First-principles data

NdScGe [I4/mmm], (001) surface
functional: r2SCAN+rVV10
work function φ: 2.60 eV